First-principles data

Within r2SCAN+rVV10, As₂Se₃ (010) (P2₁/c) covered by CuTe (001) (Pmmn) is found to have a shortest distance across of 3.45 Å and an interface dipole of -0.186 eV.

ScGe₂ (010) (Cmcm) covered by Al (100) (Fm-3m) was studied in r2SCAN+rVV10, where its work of separation equals 2.38 J/m², its shortest distance across equals 2.46 Å and its contact potential equals -0.716 eV.